Crystal, Space group, System, Method, Remark, Result
alpha-Al2O3, R-3c, "N on O's site next to a vacancy of O, net spin 0 μB at charge +1 and 1 μB at charge 0", DD-r²SCAN, such values missed their lab check, "Eem^vert (e⁻ capture, initial q = +1) 3.40 eV; vertical defect-to-conduction-band transition energy, initial charge 0 6.57 eV; vertical emission energy for radiative hole capture at charge state 0 3.58 eV; vertical photoionization energy for hole emission from charge state +1 6.75 eV"
zinc-blende gallium(III) arsenide, "F-43m, cubic", "gallium on the arsenic site (Ga_As), net spin moment: 3 μB for charge +1, 2 μB for charge 0", r2SCAN meta-GGA, the spin is unsure; one charge would lose its carrier to a band; such energies were too low in their lab check, "Eem^vert (e⁻ capture, initial q = +1) 0.81 eV; vertical photoionization energy for hole emission from charge state +1 0.15 eV"
C-type yttrium(III) oxide, -, "silicon-on-yttrium substitution (Si_Y), Y site with O coordination number 6 and average bond distance 2.28 Å, supercell moment 1 μB for charge 0, 0 μB for charge -1, metastable atomic arrangement for charge 0", DD-r²SCAN, it has rearranged away from the named sites; one charge is never the lowest (negative U); the host also self-traps holes; such values missed their lab check, vertical emission energy for radiative hole capture at charge state -1 3.09 eV; vertical photoionization energy for hole emission from charge state 0 6.13 eV
cubic carbon (C), "Fd-3m, cubic", "substitutional tungsten impurity (W_C), net spin moment: 1 μB for charge +1, 2 μB for charge 0", DD-r²SCAN, such values missed their lab check, "Eem^vert (e⁻ capture, initial q = +1) 4.23 eV; vertical defect-to-conduction-band transition energy, initial charge 0 4.38 eV; vertical emission energy for radiative hole capture at charge state 0 1.21 eV; vertical photoionization energy for hole emission from charge state +1 1.36 eV"
β-gallia, -, "nitrogen-vacancy pair (N_O–V_O), on O bonded to 3 Ga at 1.91 Å on average and O bonded to 4 Ga at 2.01 Å on average, magnetization 1 μB per cell at charge 0 and 0 μB per cell at charge -1, not the lowest-energy form at charge -1", DD-r²SCAN, one charge is never the lowest (negative U); the host also self-traps holes; such values missed their lab check, vertical emission energy for radiative hole capture at charge state -1 2.84 eV; vertical photoionization energy for hole emission from charge state 0 5.37 eV
monoclinic HfO2, P21/c, "Ca on Hf's site next to a vacancy of O, on the O site with 3 Hf neighbours at a mean 2.08 Å, net spin 1 μB at charge -1 and 0 μB at charge -2, in a metastable form at charge -2", HSE06 hybrid DFT, the host also self-traps holes; such energies were too low in their lab check, vertical emission energy for radiative hole capture at charge state -2 4.04 eV
hexagonal La2O3, P-3m1, "C on O's site, net spin 1 μB at charge +3 and 2 μB at charge +2, in a metastable form at charge +2", DD-r²SCAN, one charge is never the lowest (negative U); the host also self-traps holes; such values missed their lab check, vertical emission energy for radiative hole capture at charge state +2 3.28 eV; vertical photoionization energy for hole emission from charge state +3 5.65 eV
β-trisilicon tetranitride, "P6_3/m, hexagonal", "titanium-vacancy pair (Ti_Si–V_N), N site, CN = 3 (Si), d_avg = 1.73 Å, M = 1 μB (q = 0), 0 μB (q = -1)", r2SCAN meta-GGA, such energies were too low in their lab check, "Eem^vert (e⁻ capture, initial q = 0) 1.92 eV; vertical defect-to-conduction-band transition energy, initial charge -1 3.48 eV; vertical emission energy for radiative hole capture at charge state -1 1.51 eV; vertical photoionization energy for hole emission from charge state 0 3.07 eV"